Calculated properties

| compound | case | measured | functional | result |
|---|---|---|---|---|
| CrB-type tungsten monoboride | uniaxial [001] strain of -0.75% | - | rev-vdW-DF2 | DOS within ~0.2 eV of EF 0.406 states/eV per atom; average vF 6.660 10⁵ m/s |
| Cu3Au-type MnNi₃ | - | ordered moment 3.2 μB (for Mn, ordered alloy) | r²SCAN | DOS within ~0.2 eV of EF 0.483 states/eV per atom; DOS spin polarization near EF -27.47 %; maximum spin magnetic moment on a single atom 3.619 μB |